Task: estimate the r2SCAN-D4//ωB97X-D3(BJ) result for Sn(OH)3⁻ formation by electron attachment to gas-phase SnF(OH)3 with loss of a neutral fluorine atom (remark: not checked against measurements).
Answer: 0 K thermochemical threshold energy 1.86 eV

Task: estimate the r2SCAN-D4//ωB97X-D3(BJ) result for the gas-phase dissociative ionization e⁻ + SiF2ClBr → SiF2Br⁺ + Cl + 2 e⁻ (remark: not checked against measurements).
Answer: 0 K thermochemical threshold energy 13.27 eV

Task: estimate the CCSD(T)//ωB97X-D3(BJ) result for the gas-phase dissociative ionization e⁻ + RuOCl3 → RuCl3 + O⁺ + 2 e⁻ (remark: not checked against measurements; some of this molecule's thresholds have a large triples correction).
Answer: 0 K thermochemical threshold energy 17.75 eV

Q: What does CCSD(T)//ωB97X-D3(BJ) give for the gas-phase dissociative ionization e⁻ + Mo(CNMe) → Mo⁺ + CNMe + 2 e⁻ (CNMe: methyl isocyanide) (remark: not checked against measurements; a ground state's spin is unsure)?
A: The 0 K thermochemical threshold energy is 7.69 eV.